Simulation summary

| Crystal | Theory | Result |
|---|---|---|
| YRh₂(100) deposited on CrB₄(101) | r2SCAN+rVV10 | work of separation W_sep 3.78 J/m²; shortest interatomic distance across the interface 2.07 Å; V_CPD -1.04 eV |
| P63/mmc MoSe2(0001) on F-43m InP(111)B, fit 2 | r2SCAN+rVV10 with HSE06 band edges | valence band offset E_v(MoSe₂) − E_v(InP) -0.489 eV; conduction band offset E_c(MoSe₂) − E_c(InP) -0.469 eV |